Computed values

Rh$_{5}$RuZr$_{6}$ (Cmmm, No. 65) / DFT-r2SCAN / average volume of zirconium atoms by Bader partitioning 13.5 Å^3 / average volume of ruthenium atoms by Bader partitioning 21.7 Å^3 / average volume of rhodium atoms by Bader partitioning 21.7 Å^3
Sc5Si6 (Cmmm) / DFT-r2SCAN / average volume of scandium atoms by Bader partitioning 11.7 Å^3 / average volume of silicon atoms by Bader partitioning 22.8 Å^3
CoN$_{3}$Sr$_{3}$ (P6$_{3}$/m, No. 176) / DFT-r2SCAN / average volume of strontium atoms by Bader partitioning 19.6 Å^3 / average volume of cobalt atoms by Bader partitioning 14.8 Å^3 / average volume of nitrogen atoms by Bader partitioning 19.6 Å^3
Ba2RhO5 (Pnma) / DFT-r2SCAN / average volume of barium atoms by Bader partitioning 22.4 Å^3 / average volume of rhodium atoms by Bader partitioning 9.6 Å^3 / average volume of oxygen atoms by Bader partitioning 13.0 Å^3
Ca5Ni6Ge6 (Im-3m) / DFT-r2SCAN / average volume of calcium atoms by Bader partitioning 13.3 Å^3 / average volume of nickel atoms by Bader partitioning 16.0 Å^3 / average volume of germanium atoms by Bader partitioning 23.2 Å^3
O$_{8}$P$_{2}$RbV (P2$_{1}$/c, No. 14) / DFT-r2SCAN / average volume of rubidium atoms by Bader partitioning 27.0 Å^3 / average volume of vanadium atoms by Bader partitioning 6.4 Å^3 / average volume of phosphorus atoms by Bader partitioning 2.8 Å^3 / average volume of oxygen atoms by Bader partitioning 16.1 Å^3
CsSbH2Cl8 (P-1) / r²SCAN+rVV10 / average volume of cesium atoms by Bader partitioning 36.6 Å^3 / average volume of antimony atoms by Bader partitioning 12.2 Å^3 / average volume of hydrogen atoms by Bader partitioning 3.9 Å^3 / average volume of chlorine atoms by Bader partitioning 31.1 Å^3
Ca$_{2}$Pd$_{4}$Sn$_{3}$Zn (P-4m2, No. 115) / DFT-r2SCAN / average volume of calcium atoms by Bader partitioning 15.0 Å^3 / average volume of palladium atoms by Bader partitioning 24.1 Å^3 / average volume of zinc atoms by Bader partitioning 16.8 Å^3 / average volume of tin atoms by Bader partitioning 23.9 Å^3
Cu$_{2}$Ga$_{3}$Y$_{2}$ (Cmcm, No. 63) / DFT-r2SCAN / average volume of yttrium atoms by Bader partitioning 16.0 Å^3 / average volume of copper atoms by Bader partitioning 16.8 Å^3 / average volume of gallium atoms by Bader partitioning 21.5 Å^3
MnFe6Ge (P-6m2) / DFT-r2SCAN / average volume of manganese atoms by Bader partitioning 11.6 Å^3 / average volume of iron atoms by Bader partitioning 11.7 Å^3 / average volume of germanium atoms by Bader partitioning 15.2 Å^3
AlAuSe$_{2}$ (P4$_{2}$/m, No. 84) / r²SCAN+rVV10 / average volume of gold atoms by Bader partitioning 30.9 Å^3 / average volume of aluminum atoms by Bader partitioning 6.1 Å^3 / average volume of selenium atoms by Bader partitioning 35.8 Å^3
As$_{4}$Bi$_{6}$CaO$_{20}$ (P-1, No. 2) / DFT-r2SCAN / average volume of calcium atoms by Bader partitioning 12.1 Å^3 / average volume of bismuth atoms by Bader partitioning 18.6 Å^3 / average volume of arsenic atoms by Bader partitioning 7.7 Å^3 / average volume of oxygen atoms by Bader partitioning 14.7 Å^3